Simulation summary

rev-vdW-DF2 predicts that SiH$_4$ on the Si-terminated (10-12) surface of TaSi$_2$ precovered with 9.2 Cl/nm² (slab area 1.53 × 10⁻¹⁴ cm² per cell) (remark: this method missed its lab check on clean surfaces; the surface itself rearranges; an adsorbed state may be short-lived; the layer has a lower arrangement that the search missed; may include a further rebuilding of the surface; the layer is metastable) has an adsorption energy (negative if bound) of -0.21 eV.

binary-encounter-Bethe (BEB) theory on G0W0 levels//ωB97X-D3(BJ) gives gaseous Zr(NH2)4 (name: tetraamidozirconium) (remark: not checked against measurements) a total electron-impact ionization cross section at 70 eV of 17.1 Å², a total electron-impact ionization cross section at 100 eV of 16.7 Å², a total electron-impact ionization cross section at 200 eV of 13.3 Å², a total electron-impact ionization cross section at 500 eV of 7.84 Å² and a total electron-impact ionization cross section at 1000 eV of 4.76 Å².